DFT results

HSE06//r2SCAN+rVV10 predicts that the removal of one surface atom as SiH4(g) on bare 2×2-reconstructed Si(111) containing adatoms and rest atoms, following hydrogen adsorption to 10.4 × 10¹⁴ cm⁻² (surface unit cell of 1.53 nm²) (remark: not checked against measurements; a rebuilt layer, which a real surface needn't reach; an upper bound) has a removal energy at the easiest site found, with any ligands taken from the surface of 2.42 eV.

HSE06//r2SCAN+rVV10 gives the removal of one surface atom as H2O(g) on initially bare amorphous InGaZnO4 surface at an adsorbed HF coverage of 7.7 nm⁻² (surface unit cell of 1.16 nm²) (remark: not checked against measurements; a rebuilt layer, which a real surface needn't reach; an upper bound; one patch of a glass that a learned potential made) a removal energy at the easiest site found, with any ligands taken from the surface of 0.79 eV.

rev-vdW-DF2//r2SCAN+rVV10 gives the removal of one surface atom as TiCl4(g) on TiN(111), with a full layer of O in the places of the next N, after adsorbing 19.4 Cl per nm² (surface unit cell of 0.93 nm²) (remark: not checked against measurements; a rebuilt layer, which a real surface needn't reach; an upper bound) a removal energy at the easiest site found, with any ligands taken from the surface of 2.31 eV.

r2SCAN+rVV10 gives the removal of one surface atom as SiF4(g) on SiO2(101) (α-cristobalite, starting termination 4.9 F/nm², then O → 2 F at 2.5 sites/nm²) (surface unit cell of 1.63 nm²) (remark: not checked against measurements; an upper bound) a removal energy at the easiest site found, with any ligands taken from the surface of 6.33 eV.

rev-vdW-DF2//r2SCAN+rVV10 predicts that the removal of one surface atom as NH3(g) on AlN(10-10), with one F on each top Al and one H on each top N, after adsorbing 6.5 HF per nm² (surface unit cell of 0.93 nm²) (remark: not checked against measurements; a rebuilt layer, which a real surface needn't reach; an upper bound) has a removal energy at the easiest site found, with any ligands taken from the surface of 1.32 eV.

RPBE//r2SCAN+rVV10 predicts that the removal of one surface atom as Al(g) on initially bare Al(100), after adsorbing 25.1 F per nm² (1.27 nm² cell) (remark: not checked against measurements; a rebuilt layer, which a real surface needn't reach; an upper bound) has a removal energy at the easiest site found, with any ligands taken from the surface of 3.80 eV.

RPBE//r2SCAN+rVV10 predicts that the removal of one surface atom as Cu(g) on initially bare Cu(100), after adsorbing 1.0 Br per nm² (1.01 nm² cell) (remark: not checked against measurements; an upper bound) has a removal energy at the easiest site found, with any ligands taken from the surface of 3.29 eV.

r2SCAN+rVV10 gives the removal of one surface atom as GeBr(g) on bare buckled-dimer Ge(100), p(2×2) cell, following bromine adsorption to 4.7 × 10¹⁴ cm⁻² (surface unit cell of 1.28 nm²) (remark: not checked against measurements; an upper bound) a removal energy at the easiest site found, with any ligands taken from the surface of 4.31 eV.